DFT results

crystal & system & method & remark & result \\
\hline
[Cu(NH$_2$OH)(OH)(H$_2$O)$_3$]⁺(aq) & square pyramidal, doublet, ligand bound by 1 amine N, protonated at O on N; ligand, in any protonation state: hydroxylamine & ωB97M-V/SMD//B3LYP-D4 with no outer waters & - & Cu–N(amine) Wiberg bond index 0.25; copper–hydroxo Wiberg bond order (WBO) 0.32; smallest WBI between Cu and a coordinated water molecule 0.07; max. WBI(Cu–OH2) 0.16 \\
[Cu(C$_3$H$_6$NO$_3$)(H$_2$O)$_2$] species in an aqueous medium & distorted seesaw, singlet, ligand bound by 1 alcohol OH and 1 amine N, protonated at coordinated alcohol O; ligand, in any protonation state: L-serinate & ωB97M-V/SMD//B3LYP-D4 with no outer waters & a structure keeps a stray imaginary mode & Cu–N(amine) Wiberg bond index 0.24; Wiberg bond order from Cu to the ligand's alcohol OH 0.04; smallest WBI between Cu and a coordinated water molecule 0.06; max. WBI(Cu–OH2) 0.17 \\
aqueous [Cu(CH5N)(H2O)5]²⁺ & octahedral, doublet, ligand bound by 1 amine N; ligand, in any protonation state: methylamine & ωB97M-V/SMD//B3LYP-D4 with no outer waters & - & Cu–N(amine) Wiberg bond index 0.31; smallest WBI between Cu and a coordinated water molecule 0.07; max. WBI(Cu–OH2) 0.17 \\